Calculated properties

crystal & symmetry & system & functional & isotropic hyperfine parameter a for ¹¹B [MHz] & ¹¹B anisotropic hyperfine constant b (A∥ = a + 2b) [MHz] & CQ(¹¹B) [MHz] & local spin population from Voronoi analysis [electrons] \\
\hline
BN & F-43m & C on N's site next to a vacancy of N, charge -1, spin 1/2, about Cs symmetry, nucleus: B with 3 N at 1.53 to 1.64 Å, 2.62 Å from the atom with the most spin, mean of 2 alike & PBEsol on HSE06 geometries & 107 & 11.8 & -0.65 & 0.167 \\